crystal	system	functional	remark	result
short-circuited RuAl/BaTiO3/RuAl (001) heterostructure with Ru-terminated RuAl and with BaTiO3 in the tetragonal P4mm phase	17 cation planes thick, ending in BaO, CsCl-type RuAl strained to fit the film, abrupt single-domain model, at the interface that the polarization points toward	r2SCAN+rVV10	not checked against measurements; the electrode is strained by up to 5.9%	areal density of contacts from the film's O to the electrode's Ru 6.4 per nm²; shortest length of contacts from the film's O to the electrode's Ru 2.36 Å; mean length of contacts from the film's O to the electrode's Ru 2.36 Å; areal density of contacts from the film's Ba to the electrode's Ru 31.8 per nm²; shortest length of contacts from the film's Ba to the electrode's Ru 2.67 Å; mean length of contacts from the film's Ba to the electrode's Ru 3.48 Å
tetragonal-phase (P4mm) PbTiO3(001) with RuO2-terminated SrRuO3(001) top and bottom contacts shorted together	17 cation planes thick, ending in PbO, cubic perovskite SrRuO3 strained to fit the film, abrupt single-domain model, with Ba in place of all the outermost cations at its top interface, polarized toward the top interface, at the interface that the polarization points away from	r2SCAN+rVV10	not checked against measurements	areal density of contacts from the film's O to the electrode's Ru 6.6 per nm²; shortest length of contacts from the film's O to the electrode's Ru 1.96 Å; mean length of contacts from the film's O to the electrode's Ru 1.96 Å; areal density of contacts from the film's Pb to the electrode's Ru 26.6 per nm²; shortest length of contacts from the film's Pb to the electrode's Ru 3.50 Å; mean length of contacts from the film's Pb to the electrode's Ru 3.50 Å
a shorted capacitor of polar (Pca21) Hf0.5Zr0.5O2 (111) between Ru(0001) electrodes	6 cation planes thick, ordered alloy, hcp Ru strained to fit the film, abrupt single-domain model, polarization counted from cubic fluorite, with Y in place of all the outermost cations and 1/2 O removed for each outermost cation at its top interface, polarized toward the top interface, at the interface that the polarization points toward	r2SCAN+rVV10	not checked against measurements; the film reconstructed here	areal density of contacts from the film's O to the electrode's Ru 6.6 per nm²; shortest length of contacts from the film's O to the electrode's Ru 2.06 Å; mean length of contacts from the film's O to the electrode's Ru 2.17 Å; areal density of contacts from the film's Y to the electrode's Ru 30.9 per nm²; shortest length of contacts from the film's Y to the electrode's Ru 3.00 Å; mean length of contacts from the film's Y to the electrode's Ru 3.44 Å
short-circuited RuAl/KNbO3/RuAl (001) heterostructure with Ru-terminated RuAl and with KNbO3 in the tetragonal P4mm phase	17 cation planes thick, ending in KO, CsCl-type RuAl strained to fit the film, abrupt single-domain model, at the interface that the polarization points toward	r2SCAN+rVV10	not checked against measurements; the electrode is strained by up to 5.8%	areal density of contacts from the film's O to the electrode's Ru 6.3 per nm²; shortest length of contacts from the film's O to the electrode's Ru 2.12 Å; mean length of contacts from the film's O to the electrode's Ru 2.12 Å; areal density of contacts from the film's K to the electrode's Ru 31.7 per nm²; shortest length of contacts from the film's K to the electrode's Ru 2.66 Å; mean length of contacts from the film's K to the electrode's Ru 3.45 Å
a shorted capacitor of tetragonal (P4mm) BaTiO3 (001) between RuO2-ended SrRuO3(001) electrodes	17 cation planes thick, ending in BaO, cubic perovskite SrRuO3 strained to fit the film, abrupt single-domain model, with Sr in place of all the outermost cations at its top interface, polarized toward the top interface, at the interface that the polarization points toward	r2SCAN+rVV10	not checked against measurements	areal density of contacts from the film's O to the electrode's Ru 6.4 per nm²; shortest length of contacts from the film's O to the electrode's Ru 1.99 Å; mean length of contacts from the film's O to the electrode's Ru 1.99 Å; areal density of contacts from the film's Sr to the electrode's O 25.4 per nm²; shortest length of contacts from the film's Sr to the electrode's O 2.73 Å; mean length of contacts from the film's Sr to the electrode's O 2.73 Å
tetragonal-phase (P4mm) KNbO3(001) with RuO2-terminated SrRuO3(001) top and bottom contacts shorted together	17 cation planes thick, ending in KO, cubic perovskite SrRuO3 strained to fit the film, abrupt single-domain model, at the interface that the polarization points away from	r2SCAN+rVV10	not checked against measurements	areal density of contacts from the film's O to the electrode's Ru 6.3 per nm²; shortest length of contacts from the film's O to the electrode's Ru 1.88 Å; mean length of contacts from the film's O to the electrode's Ru 1.88 Å; areal density of contacts from the film's K to the electrode's O 25.4 per nm²; shortest length of contacts from the film's K to the electrode's O 2.86 Å; mean length of contacts from the film's K to the electrode's O 2.86 Å
a shorted capacitor of tetragonal (P4mm) PbTiO3 (001) between Ru-ended RuAl(001) electrodes	17 cation planes thick, ending in TiO2, CsCl-type RuAl strained to fit the film, abrupt single-domain model, at the interface that the polarization points away from	r2SCAN+rVV10	not checked against measurements; the electrode is strained by up to 8.0%	areal density of contacts from the film's O to the electrode's Ru 13.3 per nm²; shortest length of contacts from the film's O to the electrode's Ru 2.03 Å; mean length of contacts from the film's O to the electrode's Ru 2.03 Å; areal density of contacts from the film's Ti to the electrode's Ru 26.6 per nm²; shortest length of contacts from the film's Ti to the electrode's Ru 3.02 Å; mean length of contacts from the film's Ti to the electrode's Ru 3.02 Å